Formula; System; Method; Remark; Result
Gd/Nb co-substituted Pca2₁ ZrO2 (Gd on 12.5% of cation sites, Nb on 12.5% of cation sites); zero stress, one Zr24Gd4Nb4O64 SQS supercell, best unconstrained minimum-energy path found for switching 32 f.u.; DFT (PBEsol); "not checked against measurements; the saddle is unconfirmed"; switching barrier 10.5 meV per formula unit
Pca2₁ Hf0.5Zr0.5O2 with 6.25% Ti on the cation sites; (001) layer, -1% biaxial strain, one quasi-random Hf15Zr15Ti2O64 structure, lowest polarization-inversion path found with no constraint on the path, 32 formula units; r2SCAN meta-GGA; "not checked against measurements; the path passes a structure below both polar states"; switching barrier 34.5 meV per formula unit
calcium-doped Hf0.5Zr0.5O2 in the polar Pca2_1 phase, Ca on 3.12% of cation sites with compensating V_O on 1.56% of O sites; Zr16Hf15CaO63 SQS (one configuration), (111) film strained biaxially by +1%, collective polarization reversal, anions crossing the cation planes, Pbcm-mediated; r2SCAN meta-GGA; not checked against measurements; "switching barrier 164.6 meV per formula unit; energy of the reversed state relative to the start, with the dopants left in place 0.0 meV per formula unit; spontaneous polarization (half the charge switched along c) 68.6 μC/cm²"
magnesium-doped HfO2 in the polar Pca2_1 phase, Mg on 3.12% of cation sites with compensating V_O on 1.56% of O sites; (111) film, +1% biaxial strain, Hf31MgO63 SQS cell, homogeneous polarization switching with polar and spacer layers interchanged; DFT (PBEsol); "not checked against measurements; another path to the same state is lower"; switching barrier 74.4 meV per formula unit
wurtzite Al0.75Sc0.25N with 8.33% B on the cation sublattice; (0001) film, +2% biaxial strain, Al32Sc12B4N48 SQS cell, homogeneous polarization switching via the h-BN-like structure; r²SCAN+rVV10; not checked against measurements; "switching barrier 141.7 meV per formula unit; energy of the reversed state relative to the start, with the dopants left in place 8.3 meV per formula unit"
polar o-phase ZrO2 with Ce replacing 6.25% of the cations plane by plane, in adjacent cation planes normal to its b axis; Pbcm-mediated uniform switching, O displaced through the metal planes, Zr30Ce2O64 supercell, no external stress; r²SCAN+rVV10; not checked against measurements; "switching barrier 131.2 meV per formula unit; energy of the reversed state relative to the start, with the dopants left in place -0.1 meV per formula unit; spontaneous polarization (half the charge switched along c) 67.8 μC/cm²"
Y–Sc co-doped polar o-phase ZrO2 (Pca2_1) with Y on 3.12% and Sc on 3.12% of cation sites, compensated by vacancies on 1.56% of O sites; no applied stress, one quasirandom Zr30YScO63 supercell, single-domain homogeneous reversal by way of the T phase (P4_2/nmc); r2SCAN meta-GGA; not checked against measurements; "switching barrier 31.4 meV per formula unit; energy of the reversed state relative to the start, with the dopants left in place 8.1 meV per formula unit; spontaneous polarization (half the charge switched along c) 47.4 μC/cm²"
magnesium-doped Hf0.5Zr0.5O2 in the polar Pca2_1 phase, Mg on 6.25% of cation sites with compensating V_O on 3.12% of O sites; stress-free cell, one SQS of composition Hf15Zr15Mg2O62, uniform +P to -P reversal, polar ↔ spacer layers; DFT (PBEsol); not checked against measurements; "switching barrier 49.8 meV per formula unit; energy of the reversed state relative to the start, with the dopants left in place 37.7 meV per formula unit; spontaneous polarization (half the charge switched along c) 45.7 μC/cm²"
wurtzite AlN with 16.7% B on the cation sublattice; (0001) film, +2% biaxial strain, Al40B8N48 SQS cell, homogeneous polarization switching via the h-BN-like structure; HSE06 on r²SCAN+rVV10 geometries; not checked against measurements; switching barrier 289.4 meV per formula unit
aluminum-doped Hf0.5Zr0.5O2 in the polar Pca2_1 phase, Al on 6.25% of cation sites with compensating V_O on 1.56% of O sites; (111) film, +1% biaxial strain, Hf15Zr15Al2O63 SQS cell, homogeneous polarization switching with polar and spacer layers interchanged; HSE06 on r²SCAN+rVV10 geometries; "not checked against measurements; the band's highest image may be no saddle; may be too low, as this method's own top may lie elsewhere; another path to the same state is lower"; switching barrier 33.9 meV per formula unit
wurtzite Al0.67Sc0.33N with Zn on 12.5% of the cation sites and compensating vacancies on 4.17% of the N sites; stress-free, single Al26Sc16Zn6N46 special quasirandom structure, collective polarization reversal through the hexagonal-BN-like intermediate; DFT (PBEsol); not checked against measurements; "switching barrier 32.1 meV per formula unit; energy of the reversed state relative to the start, with the dopants left in place 21.7 meV per formula unit"
defective WZ Ga0.75Sc0.25N ([V_cation] = 4.17% of cation sites, [V_N] = 4.17% of N sites, mutually compensating); zero stress, one Ga34Sc12N46 SQS supercell, best unconstrained minimum-energy path found for switching 48 f.u.; DFT (PBEsol); not checked against measurements; switching barrier 89.6 meV per formula unit